Simulation summary

Compound	System	Theory	Remark	N 1s core-level shift (CLS) referenced to N with 2 C and one Zr as bonded neighbors in an isolated ZrCp(NMe2)3 molecule [eV]
α-cristobalite SiO2 (101) with silanol number α_OH = 4.9 nm⁻² (single silanols)	N atom (in C11H24N3Zr; bonded to H, 2 C and Zr; donating an H bond to O) of reacted ZrCp(NMe2)3 (turned into C11H24N3Zr (with H from the slab, on O)), θ = 0.61 nm⁻²	HSE06 ΔSCF on r2SCAN+rVV10 geometries	not checked against measurements; other products may be lower	2.83